Relaxed structures from a DFT study of the reaction CO* → C* + O* on Al-terminated RuAl(100) precovered with 11.2 CO per nm²

They can include metastable forms and reference structures, such as a clean host or a free molecule. Learned potentials proposed many of the starting structures, and made any amorphous part.

A slab (Al48C12O12Ru36), relaxed in rev-vdW-DF2 with the first 48 atoms held:
108
Lattice="10.7907 0 0 -4.1503 9.9606 0 0 0 25" pbc="T T F"
Al 0 0 6
Al 4.15 0.83 6
Al 8.3 1.66 6
Al 1.66 2.49 6
Al 5.81 3.32 6
Al -0.83 4.15 6
Al 3.32 4.98 6
Al 7.471 5.81 6
Al 0.83 6.64 6
Al 4.98 7.471 6
Al -1.66 8.3 6
Al 2.49 9.131 6
Ru 2.075 0.415 7.496
Ru 6.225 1.245 7.496
Ru -0.415 2.075 7.496
Ru 3.735 2.905 7.496
Ru 7.886 3.735 7.496
Ru 1.245 4.565 7.496
Ru 5.395 5.395 7.496
Ru -1.245 6.225 7.496
Ru 2.905 7.056 7.496
Ru 7.055 7.886 7.496
Ru 0.415 8.716 7.496
Ru 4.565 9.546 7.496
Al 0 0 8.993
Al 4.15 0.83 8.993
Al 8.3 1.66 8.993
Al 1.66 2.49 8.993
Al 5.81 3.32 8.993
Al -0.83 4.15 8.993
Al 3.32 4.98 8.993
Al 7.471 5.81 8.993
Al 0.83 6.64 8.993
Al 4.98 7.471 8.993
Al -1.66 8.3 8.993
Al 2.49 9.131 8.993
Ru 2.075 0.415 10.489
Ru 6.225 1.245 10.489
Ru -0.415 2.075 10.489
Ru 3.735 2.905 10.489
Ru 7.886 3.735 10.489
Ru 1.245 4.565 10.489
Ru 5.395 5.395 10.489
Ru -1.245 6.225 10.489
Ru 2.905 7.056 10.489
Ru 7.055 7.886 10.489
Ru 0.415 8.716 10.489
Ru 4.565 9.546 10.489
Al 10.774 0 12.008
Al 4.171 0.847 11.956
Al 8.313 1.64 12.003
Al 1.651 2.466 11.963
Al 5.819 3.301 11.96
Al -0.834 4.128 11.958
Al 3.318 5.007 11.978
Al 7.452 5.839 11.954
Al 0.855 6.636 11.965
Al 4.961 7.489 12.01
Al -1.702 8.306 11.957
Al 2.526 9.124 12.015
Ru 1.238 4.536 13.426
Ru -1.279 6.23 13.438
Ru 0.381 8.719 13.417
Ru 2.115 0.416 13.495
Ru 6.251 1.245 13.535
Ru 3.749 2.892 13.467
Ru 7.885 3.774 13.461
Ru 5.405 5.369 13.466
Ru -0.422 2.06 13.554
Ru 2.902 7.071 13.614
Ru 7.028 7.906 13.554
Ru 4.549 9.55 14.037
Al 4.148 0.857 14.837
Al 1.679 2.513 14.832
Al 5.804 3.331 14.838
Al -0.808 4.183 14.824
Al 3.33 4.876 14.836
Al 7.481 5.803 14.841
Al 0.719 6.599 14.758
Al -1.651 8.274 14.833
Al 0.207 0.045 14.931
Al 8.261 1.901 14.927
Al 5.046 7.25 14.94
Al 2.215 9.146 14.965
C 2.44 6.804 15.841
C 4.473 9.567 15.875
O 2.991 5.683 16.436
C 2.055 7.959 16.68
C 4.392 0.609 16.837
C 1.994 2.723 16.818
C 5.436 3.486 16.815
C -0.441 4.564 16.769
C 7.6 5.604 16.836
C -1.339 7.983 16.811
C 8.258 2.27 16.94
C 0.502 0.072 16.954
C 4.979 6.955 17.004
O 4.45 9.605 17.065
O 2.173 2.857 17.944
O 5.222 3.596 17.94
O -0.209 4.78 17.875
O -1.179 7.828 17.938
O 1.947 8.029 17.889
O 4.519 0.53 17.975
O 7.67 5.505 17.982
O 0.757 0.092 18.072
O 8.24 2.554 18.051
O 5.101 6.82 18.129
